Q: What does spin-polarized r²SCAN+rVV10 on geometries relaxed without spin give for a short-circuited metal-ferroelectric-metal capacitor with (001)-oriented Pca21 Hf0.5Zr0.5O2 and RuAl(110) electrodes (8 cation planes thick, ordered alloy, CsCl-type RuAl strained to fit the film, abrupt single-domain model, polarization counted from cubic fluorite, with 1 O removed for each outermost cation at its top interface, polarized toward the top interface) (remark: not checked against measurements; includes any change in the interface's reconstruction)?
A: The energy relative to the stoichiometric interface (O2 reference at 0 K, uncorrected) is 4.30 eV per O removed.